Crystal	Symmetry	Case	Functional	Remark	Result
alpha-aluminium oxide	R-3c, #167	N–Hf complex (NO–HfAl), charge -1, spin 1/2, about C1 symmetry	DD-PBE0 on HSE06 geometries	-	net unpaired spin on all aluminum atoms combined 0.05 electrons; net unpaired spin on all hafnium atoms combined 0.64 electrons; net unpaired spin on all nitrogen atoms combined 0.00 electrons; net unpaired spin on all oxygen atoms combined 0.31 electrons
wurtzite AlN	P63mc	Si on Al's site next to Ti on Al's site, charge 0, spin 1, about C1 symmetry	PBEsol on HSE06 geometries	-	net unpaired spin on all aluminum atoms combined 0.26 electrons; net unpaired spin on all nitrogen atoms combined 0.29 electrons; net unpaired spin on all silicon atoms combined 0.02 electrons; net unpaired spin on all titanium atoms combined 1.43 electrons
baddeleyite (zirconium oxide)	-	Si–Al complex (SiZr–AlZr), charge 0, spin 1/2, about C1 symmetry	HSE06	a lower, rearranged state exists	net unpaired spin on all aluminum atoms combined 0.00 electrons; net unpaired spin on all oxygen atoms combined 1.03 electrons; net unpaired spin on all silicon atoms combined -0.01 electrons; net unpaired spin on all zirconium atoms combined -0.02 electrons
baddeleyite-type hafnium dioxide	-	Sn–Al complex (SnHf–AlHf), charge 0, spin 1/2, about C1 symmetry	r2SCAN on HSE06 geometries	a lower, rearranged state exists	net unpaired spin on all aluminum atoms combined -0.01 electrons; net unpaired spin on all hafnium atoms combined -0.02 electrons; net unpaired spin on all oxygen atoms combined 1.03 electrons; net unpaired spin on all tin atoms combined -0.01 electrons
hafnon (hafnium orthosilicate)	-	vacancy–Al complex (VO–AlSi), charge 0, spin 1/2, about Cs symmetry	HSE06	-	net unpaired spin on all aluminum atoms combined 0.41 electrons; net unpaired spin on all hafnium atoms combined 0.27 electrons; net unpaired spin on all oxygen atoms combined 0.31 electrons; net unpaired spin on all silicon atoms combined 0.01 electrons